YZr4N4 (space group #87) by r2SCAN+rVV10 → shear modulus 129 GPa, Young's modulus E 320 GPa
FeOs2GaAlSi3 (space group P-1) by r²SCAN → shear modulus 122 GPa, Young's modulus E 305 GPa
Ra4Re6O19 (space group #197) by r²SCAN → shear modulus 51 GPa, Young's modulus E 137 GPa
Co4Fe8Te3Se9 (space group #6) by r²SCAN → shear modulus 13 GPa, Young's modulus E 32 GPa
Ge2Si (space group #138) by r²SCAN → shear modulus 51 GPa, Young's modulus E 125 GPa
Cr3MnB8 (space group Pm) by r²SCAN → shear modulus 237 GPa, Young's modulus E 547 GPa
MnPd2 (space group #62) by r²SCAN → shear modulus 61 GPa, Young's modulus E 161 GPa
Ca3CdO (space group #221) by PBEsol → shear modulus 28 GPa, Young's modulus E 71 GPa
Tl2ScInS4 (space group P-3m1) by r2SCAN+rVV10 → shear modulus 30 GPa, Young's modulus E 77 GPa
GaSi2AsTe6 (space group #146) by r2SCAN+rVV10 → shear modulus 17 GPa, Young's modulus E 42 GPa
Au5Sn6 (space group #12) by r²SCAN → shear modulus 11 GPa, Young's modulus E 30 GPa
TiGe2O6 (space group #136) by r²SCAN → shear modulus 137 GPa, Young's modulus E 347 GPa
Ag2Ni3Mn3FePd(AsO4)2(PO4)4 (space group #5) by r2SCAN+U → shear modulus 45 GPa, Young's modulus E 120 GPa
ThIr2CdBi2 (space group P-4m2) by r2SCAN+rVV10 → shear modulus 34 GPa, Young's modulus E 92 GPa
V3GeC2 (space group P63/mmc) by r²SCAN → shear modulus 122 GPa, Young's modulus E 304 GPa
Os4Te3Se2S3 (space group #146) by r2SCAN+rVV10 → shear modulus 115 GPa, Young's modulus E 282 GPa
ZrSnSi2Se6 (space group #163) by r2SCAN+rVV10 → shear modulus 15 GPa, Young's modulus E 38 GPa
CsInSb3As (space group #62) by r²SCAN → shear modulus 15 GPa, Young's modulus E 37 GPa
MgSc2O4 (space group #227) by r²SCAN → shear modulus 81 GPa, Young's modulus E 207 GPa
Mg4VO5 (space group #166) by r2SCAN+U → shear modulus 129 GPa, Young's modulus E 308 GPa
HfTaNb2C2N2 (space group #139) by r²SCAN → shear modulus 188 GPa, Young's modulus E 470 GPa
PbLaBi3Nb2O11Te (space group #4) by r²SCAN → shear modulus 42 GPa, Young's modulus E 105 GPa
Mg2Ga (space group Pnma) by r²SCAN → shear modulus 22 GPa, Young's modulus E 56 GPa
Ca2MgMoH6 (space group #225) by r²SCAN → shear modulus 55 GPa, Young's modulus E 133 GPa